compound & symmetry & system & functional & result \\
\hline
ordered In0.5Ga0.25Al0.25As & P-42m & - & GGA-PBE & K_0 51 GPa \\
IrPt2NiSi4 (iridium platinum nickel silicide) & Pm & under an applied pressure of 8 GPa & GGA-PBE & unit-cell edge length a 5.379 Å; unit-cell parameter b 3.476 Å; length of lattice vector c 5.923 Å; D_calc 11.30 g/cm³; avg. NN distance r_NN 2.373 Å; min. Pt–1NN distance 2.347 Å \\